DFT results

When the point defect Mn_{In} (site 2 of 2) in gamma-indium monoselenide (substitution level 1/14) is calculated with MS1 (remark: doubtful: the moment doesn't fit the electron count, so bands are partly filled on this k-mesh), the total spin magnetic moment of the cell is 4.25 Bohr magnetons and the highest spin magnetic moment among all atomic sites is 4.200 Bohr magnetons.

When Co₂PtW (100) [I4̄m2] (film thickness 3.7 Å) is calculated with r2SCAN, the total magnetic moment per atom is 0.94 μB per atom.

We ran r2SCAN+rVV10 on Br₂O₂Pb₄S [C2/m] and found that its directional harmonic mean hole mass ⟨1/mh*⟩⁻¹ is 1.257 m0.

When F₈LaSr₂ (001) [Immm] (film thickness 12.1 Å) is calculated with PBEsol, the density of electronic states g(E) within roughly 0.2 eV on either side of the Fermi level is 0.630 states/eV per atom.

When Pd₃Pt₃W₂ [C222] is calculated with HSE06, the density of electronic states g(E) within roughly 0.4 eV on either side of the Fermi level is 0.401 states/eV per atom.

We ran r2SCAN on the point defect Ga_{Pt} in Cu3Au-type CrPt₃ (substitution level 1/24) (remark: doubtful) and found that its substitutional energy is -1.20 eV.

We ran MGGAC on AsBiIr₂S₂ [P2₁] and found that its electron band mass is 0.96 m0.

When the point defect Ba_{Ca} in CaIn₂Pd₄Y [P6̄m2] (substitution level 1/4) is calculated with PBEsol, the density of electronic states g(E) within roughly 0.4 eV on either side of the Fermi level is 0.499 states/eV per atom.

When the neutral point defect v_{In} in Ag₂InZr [Fm3̄m] (32-atom supercell) is calculated with PBEsol, the density of electronic states g(E) within roughly 0.4 eV on either side of the Fermi level is 0.383 states/eV per atom.

When BiGeLiTe₃ [P3m1] is calculated with vdW-DF3-opt2 (remark: doubtful), the electron band mass is 0.21 m0.

When NbRh (010) [P2₁/m] (film thickness 13.6 Å) is calculated with HSE06, the calculated E_gap is 0.00 eV. When bulk NbRh (phase not stated) is measured, the band gap is 0 eV (a metal, no gap).

When the (010) surface of InGaAs2 [Pmc21] (21.6 Å film) is calculated with r2SCAN, the surface energy σ is 0.57 J/m^2.

When Mo₂N₄TiV [P6̄m2] is calculated with PBEsol, the bulk elastic modulus is 351 GPa.

We ran r2SCAN on Ag₃IrY₄ (110) [P4/mmm] (film thickness 7.4 Å) and found that its surface energy σ is 1.09 J/m^2.

We ran HSE06 on PSr₂ (110) [Fd3̄m] (film thickness 11.0 Å) (remark: doubtful: it includes the strain energy of another functional's geometry) and found that its surface energy σ is 0.66 J/m^2.

When InPt₄Sc₃ [R3̄m] is calculated with r2SCAN+SOC (remark: doubtful: it includes the strain energy of another functional's geometry), the enthalpy of formation is -1.15 eV atom⁻¹.